DFT results

stepped Ir(100) surface with a single Co adatom at a close-packed step by transition-state theory on r2SCAN+rVV10 (remark: this method missed its lab check on barriers) → hopping rate per path along the step edge, at its foot, at 25 °C 1.7 s⁻¹, hopping rate per path along the step edge, at its foot, at 100 °C 570 s⁻¹, hopping rate per path along the step edge, at its foot, at 250 °C 450000 s⁻¹, hopping rate per path along the step edge, at its foot, at 400 °C 1.8e+07 s⁻¹